DFT results

Crystal; Symmetry; Case; Method; Result
monoclinic Cd2Ge2As3P; C2, no. 5; (11-1) face, As-terminated, with CdGe beneath, from the bulk band edges; HSE06; electron affinity 4.43 eV
monoclinic Ca3CuIrO6; C2/c, no. 15; (110) face, O-terminated, with Ca beneath, from the bulk band edges; r2SCAN; ionization energy 3.90 eV